First-principles data

4H-SiC [P63mc], Si on C's site next to Ti on Si's site, 4H polytype, charge +3, spin 1/2, on the quasi-cubic site of C and the quasi-cubic site of Si, about Cs symmetry, nucleus: Ti with 2 Si at 2.25 to 2.29 Å and 4 C at 2.33 to 2.63 Å, part of the defect and with the most spin / DD-PBE0 on HSE06 geometries (remark: not checked against measurements; the ground state is unsure) / quadrupole coupling eQVzz/h of ⁴⁷Ti -71.2 MHz
amorphous In-Ga-Zn-O (In:Ga:Zn = 2:1:2), H atom (neighbours In at 1.85 Å (which has 4 O), In at 2.00 Å (5 O); nearest O at 2.48 and 2.65 Å) at an O vacancy holding two H (charge 0; as two H on metals; the missing O was bonded to 1 In, 1 Ga and 1 Zn; nearest metals Ga at 1.7 Å, Zn at 2.1 Å, In at 2.2 Å, Zn at 3.4 Å and Ga at 3.5 Å) / LAK on r2SCAN geometries (remark: such values missed their lab check, which had only other elements; a learned potential made the glass) / quadrupole coupling C_Q of ²H 0.063 MHz / field-gradient asymmetry η 0.15
substitutional Si on the Ru site at the Σ3 (112)[11̄0] symmetric tilt grain boundary of CsCl-type RuAl, solute coverage of one atom per 0.87 nm² / GGA-PBEsol (remark: not checked against measurements) / segregation energy from a substitutional site in bulk RuAl (negative if bound) (most stable site) -0.78 eV
monoclinic hafnium(IV) oxide [P2₁/c], (C_O + Si_Hf) complex, 3-coordinate O site, mean O–Hf bond length 2.08 Å, spin-only moments 1 μB (charge +3) and 0 μB (charge +2) / DD-r2SCAN (remark: it has rearranged away from the named sites) / transition level above valence band (+3/+2) 3.18 eV / transition level below conduction band (+3/+2) 3.40 eV
aluminium nitride (AlN), (Y_Al + Zn_Al) complex, charge +1, spin 1, about C1 symmetry, nucleus: Y with 5 N at 2.14 to 2.86 Å, part of the defect, 2.18 Å from the atom with the most spin / HSE06 hybrid DFT (remark: the isotropic part lacks core polarization) / isotropic ⁸⁹Y hyperfine coupling a -11.4 MHz / axial ⁸⁹Y hyperfine coupling b (A∥ = a + 2b) -5.59 MHz
Si(100)-(2×1), with one Br on each dimer atom, etch step (*Si)2SiBr2 + HBr(g) → (*Si)SiBr3 + *SiH (HBr breaking the Si-Si back bond; once the site has reacted with 1 Br2), 1.18 nm² cell / RPBE//r2SCAN+rVV10 (remark: r2SCAN+rVV10 missed its lab check on barriers; a higher saddle may lie on the way; a lower path may exist; includes the strain of a crowded layer; one ligand starts as a bridge to another atom; other bonds change too; the saddle covers only a later part of the step; the saddle covers only part of the step) / reverse barrier 1.98 eV
amorphous oxide of In and Ga in the atomic ratio 1:2, O atom (bonded to 3 Ga at 1.85 to 1.93 Å), defect-free, melt-quenched sample 5 / r2SCAN meta-GGA (remark: such values missed their lab check; a learned potential made the glass) / quadrupole coupling C_Q of ¹⁷O 4.19 MHz / field-gradient asymmetry η 0.69
an O vacancy near the interface of amorphous Al2O3 on bixbyite In2O3(001), 0.1 Å into the bixbyite In2O3 from interface 2, at a site bonded to 1 Al + 2 In / HSE06 hybrid DFT (remark: one site in one model; one charge is only metastable; this method missed its lab check; includes rebonding) / vertical level above valence band of bixbyite In2O3 (charge +1 to +2) 1.85 eV / relaxation energy after the vertical transition (charge +1 to +2) 1.20 eV / mass-weighted displacement ΔQ between the charge states (+2/+1) 4.9 amu^½ Å